Within r2SCAN+rVV10//rev-vdW-DF2, Ir(111) with adsorbed CCHCH2CHC (remark: the same calculation in rev-vdW-DF2 missed its lab check) is found to have a formation energy (against CH4(g) and H2(g)) of 4.03 eV.